formula & space group & system & functional & remark & ΔE_sub [eV] \\
\hline
V2O3F3 & P1, #1 & tungsten substitutional on vanadium (W_V) (site 1 of 4), substituted fraction x = 1/12 & r2SCAN+rVV10 & doubtful: it includes the strain energy of another functional's geometry & 0.7 \\
NbTi3O8 & C2/m, #12 & hafnium substitutional on titanium (Hf_Ti) (site 1 of 2), substituted fraction x = 1/12 & HSE06 & doubtful: the cells may differ in a second way, such as a distortion that only some of them made, so their differences needn't come from the stated change & -1.3 \\
Hf2ZrTaS8 & P2/m, #10 & lanthanum substitutional on hafnium (La_Hf) (site 1 of 2), substituted fraction x = 1/4 & r2SCAN+D3(BJ)+SOC & - & 1.3 \\
SrLa5Au6 & C2/m, #12 & silver substitutional on gold (Ag_Au) (next to 6 Au, 6 La and 2 Sr), substituted fraction x = 1/18 & r2SCAN+rVV10 & - & 1.1 \\
La2ZnN2 & I4/mmm, #139 & gallium substitutional on zinc (Ga_Zn), substituted fraction x = 1/5 & BEEF-vdW & - & -0.5 \\
alpha-molybdenum diboride & P6/mmm, #191 & nitrogen substitutional on boron (N_B), substituted fraction x = 1/16 & BEEF-vdW & - & 2.5 \\
zinc metagermanate & Pnma, #62 & silicon substitutional on zinc (Si_Zn), substituted fraction x = 1/8 & r2SCAN & - & 2.5 \\
LaVNiP2 & I-4m2, #119 & strontium substitutional on lanthanum (Sr_La), substituted fraction x = 1/5 & HSE06 & - & 0.9 \\
Mg4Ir2GeSi & P-6m2 & Al substituting for Ge, 1 in 4 & LDA+SOC & doubtful: it includes the strain energy of another functional's geometry & -0.1 \\
SnSi2N4 & Pm, #6 & antimony substitutional on silicon (Sb_Si) (site 3 of 4), substituted fraction x = 1/8 & PET-OMat-S (machine-learned potential) & - & 5.7 \\
Mg2Zn3Se2Te3 & Cm, #8 & indium substitutional on zinc (In_Zn) (site 1 of 3), substituted fraction x = 1/9 & PBEsol & - & 1.2 \\
Ag2ZnGeSe4 & I-4, #82 & chlorine substitutional on selenium (Cl_Se), substituted fraction x = 1/16 & r2SCAN+rVV10 & doubtful: it includes the strain energy of another functional's geometry & 0.0 \\
HPbSeBr & C2/m, #12 & tellurium substitutional on bromine (Te_Br), substituted fraction x = 1/6 & r2SCAN+rVV10 & - & 2.4 \\
Sb4STe5 & - & As substituting for Te (site 3 of 3) in a sheet, 1 in 10 & HSE06 & doubtful & 0.8 \\
rhombohedral barium bismuthate & - & tin substitutional on bismuth (Sn_Bi) (site 1 of 2), substituted fraction x = 1/6 & PET-OMat-S (machine-learned potential) & - & -1.6 \\
HgZnS2 & P-4m2, #115 & chlorine substitutional on sulfur (Cl_S), substituted fraction x = 1/16 & PET-MAD-S 1.6 (machine-learned potential) & - & -0.3 \\
InNbO4 & P2/c & Ge substituting for Nb, 1 in 4 & r2SCAN & - & 6.7 \\
TiAl3-type Pd3In & I4/mmm, #139 & silicon substitutional on palladium (Si_Pd) (site 2 of 2), substituted fraction x = 1/24 & r2SCAN+SOC & doubtful: it includes the strain energy of another functional's geometry & 0.5 \\
MnFeCo3Ni3 & Pmmm, #47 & copper substitutional on manganese (Cu_Mn), substituted fraction x = 1/4 & r2SCAN+rVV10 & doubtful: it includes the strain energy of another functional's geometry & 0.9 \\
RbICl & P-1, #2 & barium substitutional on rubidium (Ba_Rb), substituted fraction x = 1/10 & r2SCAN & - & -2.2 \\
tetragonal perovskite strontium hafnate & - & zirconium substitutional on strontium (Zr_Sr), substituted fraction x = 1/8 & PBEsol & - & 4.4 \\
Ga3Al3P5Sb & P3m1, #156 & zinc substitutional on aluminum (Zn_Al) (site 1 of 3), substituted fraction x = 1/9 & vdW-DF-cx & doubtful: it includes the strain energy of another functional's geometry & 0.3 \\
α-iron & - & antimony at a substitutional site (Sb_Fe), substituted fraction x = 1/32 & MACE-MPA-0 (machine-learned potential) & - & 0.6 \\
FeSi2 & Cmce & Ru substituting for Fe (site 1 of 2), 1 in 8 & PBEsol & - & 0.1 \\